{"compound": "BaSr4Ca", "space_group": "P4/mmm", "system": "(1 1 0) surface plane, 10.0 Å thick film", "method": "r²SCAN+SOC", "remark": "doubtful: it includes the strain energy of another functional's geometry", "surface energy [J/m2]": 0.39}
{"compound": "Hf3S2Te4", "space_group": "P3m1", "method": "BEEF-vdW", "remark": "doubtful", "density of states within about 0.4 eV of the Fermi level [states/eV per atom]": 0.214}
{"compound": "Ti10PdPt", "space_group": "C2/m", "method": "rev-vdW-DF2", "computed band gap [eV]": 0.00}
{"compound": "InGaO3 II", "system": "phosphorus dopant on a gallium site, on 1 of 6 sublattice sites", "method": "r2SCAN", "lattice constant a [Å]": 3.362, "lattice constant c [Å]": 11.99, "mean distance from the doped site to its 5 nearest neighbours [Å]": 1.678, "change in volume per atom [%]": 1.329}
{"compound": "HfTa2Al2", "space_group": "P4/mbm", "system": "(1 0 1) surface plane, 10.8 Å thick film", "method": "rMS-RPBEl", "work function [eV]": 3.73}
{"compound": "YWN3", "space_group": "C2/m", "system": "(0 1 0) surface plane, 5.3 Å thick film", "method": "r2SCAN", "surface energy [J/m2]": 1.63}
{"compound": "BaPd2Au", "space_group": "R-3m", "system": "(10-10) surface plane, 8.0 Å thick film", "method": "PBEsol", "density of states within about 0.2 eV of the Fermi level [states/eV per atom]": 0.472}
{"compound": "FeCo8Ni3", "space_group": "P-31m", "method": "r²SCAN+rVV10", "magnetic moment [μB/atom]": 1.62}